Computed values

RPBE gives the (131) surface of Mn5Ir (Cmmm) an E_ads(H) from RPBE of -0.51 eV, an E_ads(S) from RPBE of -2.175 eV and a DFT-RPBE ΔΔE_ads(H − S) of 1.66 eV.